Task: estimate the optB88-vdW result for LiPbBr3 in P21/m, #11.
Answer: formation energy -1.5 eV per atom

Task: estimate the PET-MAD-S 1.6 (machine-learned potential) result for Ga3AlNSb2As in Pm.
Answer: formation energy -0.2 eV per atom